| Crystal | System | Functional | Remark | Zn 2p core-level binding energy shift relative to the Zn average in the defect-free film [eV] |
|---|---|---|---|---|
| non-crystalline Ga-Zn oxide of metal composition Ga:Zn = 1:1 | Zn atom (with a share of the trapped electrons; neighbours O at 1.95, 1.96 and 2.50 Å; nearest metal Ga at 2.34 Å; 2.27 Å from the defect) at interstitial H (charge -1; as a hydroxyl; nearest metals Zn at 2.2 Å, Zn at 2.3 Å, Zn at 2.4 Å, Zn at 2.5 Å and Zn at 2.8 Å) | r2SCAN ΔSCF | not checked against measurements; a learned potential made the glass; metals trap two of the electrons; includes a lasting rearrangement of the glass; without the cell's charged background, about 0.2 eV higher per unit of positive charge | 0.28 |